Simulation summary

DD-PBE0 on HSE06 geometries run on argutite (GeO₂), substitutional vanadium on the germanium site, charge -1, spin 1, about D2h symmetry, nucleus: V with 6 O at 1.97 Å, part of the defect and with the most spin (remark: not checked against measurements) finished: quadrupole coupling eQVzz/h of ⁵¹V = 10.1 MHz